{"formula": "amorphous In-Zn oxide (In:Zn = 1:5)", "case": "O atom (neighbours Zn at 1.96 Å (which has 4 O), Zn at 2.01 Å (5 O), Zn at 2.06 Å (5 O), In at 2.11 Å (4 O); 2.49 Å from the defect) at interstitial H (charge -1; as H on metal; nearest metals Zn at 1.7 Å, In at 1.9 Å, Zn at 2.7 Å, Zn at 2.8 Å and Zn at 3.0 Å)", "xc": "HSE06 on r²SCAN geometries", "remark": "such values missed their lab check; a learned potential made the glass; usually not the lowest form at this charge; includes a lasting rearrangement of the glass", "quadrupole coupling C_Q of ¹⁷O [MHz]": 3.70, "field-gradient asymmetry η": 0.71}
{"formula": "bixbyite In₂O₃", "sg": "Ia-3", "case": "P_O, charge +2, spin 1/2, about C1 symmetry, nucleus: O with 4 In at 2.13 to 2.24 Å, 3.55 Å from the atom with the most spin", "xc": "HSE", "remark": "this charge is never the stable one", "isotropic ¹⁷O hyperfine coupling a [MHz]": -11.0, "axial ¹⁷O hyperfine coupling b (A∥ = a + 2b) [MHz]": -5.06, "quadrupole coupling eQVzz/h of ¹⁷O [MHz]": 1.63, "field-gradient asymmetry η": 0.41, "net spin on the atom (in its Voronoi cell) [electrons]": 0.033, "net s spin on the atom (in its PAW sphere) [electrons]": 0.002}
{"formula": "transition state for the gas-phase protolysis reaction WBr₅ + CH₃OH → W(CH₃O)Br₄ + HBr", "case": "reaction path with 2S+1 = 2", "xc": "ωB97X-D3(BJ)", "magnitude of the imaginary frequency [cm-1]": 870, "total Hirshfeld charge on the first reactant's atoms [e]": -0.10, "net spin population on the first reactant's atoms": 1.00}
{"formula": "homogeneous gas-phase protolytic reaction between RuCl₄ and HCOOH producing Ru(HCOO)Cl₃ and HCl", "xc": "transition-state theory with Eckart tunneling on ωB97M-V//ωB97X-D3(BJ)", "remark": "this method missed its lab check on rates; a ground state's spin is unsure; needs a change of spin, so may be far slower; another path, which needs no crossing of spins, may set the rate", "log10 of the reaction probability per collision (100 °C, triplet path, high-pressure limit)": -8.1, "log10 of the reaction probability per collision (200 °C, triplet path, high-pressure limit)": -7.3, "log10 of the reaction probability per collision (300 °C, triplet path, high-pressure limit)": -6.7, "log10 of the reaction probability per collision (400 °C, triplet path, high-pressure limit)": -6.3}
{"formula": "the reaction HI* → H* + I* on Ru(0001) precovered with 2.5 acac per nm²", "case": "1.59 nm² cell, acac: acetylacetonate", "xc": "harmonic transition-state theory on rev-vdW-DF2", "remark": "this method missed its lab check on clean surfaces' barriers; an adsorbed state may be short-lived; only a state on top of the layer, and a chemisorbed one may have been missed; the layer rearranges into a higher form than its reference, and a lower one may exist; a lower path, on which other bonds change too, may exist; the saddle is mainly another motion than the bond's breaking", "log10 of the forward rate constant in s⁻¹ (200 °C)": 7.9, "log10 of the forward rate constant in s⁻¹ (300 °C)": 8.7, "log10 of the forward rate constant in s⁻¹ (400 °C)": 9.3}
{"formula": "gaseous SnMe3(OAc)", "case": "name: (acetato)trimethyltin", "xc": "binary-encounter-Bethe (BEB) theory on G0W0 levels//ωB97X-D3(BJ)", "remark": "not checked against measurements", "total electron-impact ionization cross section at 12 eV [Å²]": 0.631, "total electron-impact ionization cross section at 15 eV [Å²]": 2.44, "total electron-impact ionization cross section at 20 eV [Å²]": 7.35, "total electron-impact ionization cross section at 30 eV [Å²]": 14.4, "total electron-impact ionization cross section at 50 eV [Å²]": 20.2, "total electron-impact ionization cross section at 70 eV [Å²]": 21.5}
{"formula": "aqueous [WO(H2PO4)(OH)2(H2O)2]", "case": "distorted octahedral, doublet, ligand bound by 1 phosphoryl O, protonated at phosphoryl O ×2; ligand, in any protonation state: phosphate", "xc": "ωB97M-V/SMD//B3LYP-D4 with no outer waters", "HOMO energy [eV]": -8.150, "LUMO energy (may be a diffuse state) [eV]": 0.503, "continuum solvation energy [kJ/mol]": -214.7, "dipole moment [D]": 18.17}
{"formula": "amorphous SiO2 with 4.1 OH per nm²", "case": "band of the Ru-C stretch of CH bonded to two C and Ru (the lower in wavenumber of 2 such; one mode per cell) at the reacting site before the step O-H* + O-Ru(EtCp)* → (O)2Ru* + EtCpH (earlier: Ru(EtCp)(dmpd) binds at O-H and loses dmpd as Hdmpd; dmpd = 2,4-dimethylpentadienyl), 1.5 nm² cell", "xc": "rev-vdW-DF2", "remark": "such values missed their lab check in r2SCAN+rVV10; one small patch, and a learned potential made the glass", "harmonic wavenumber [cm-1]": 426}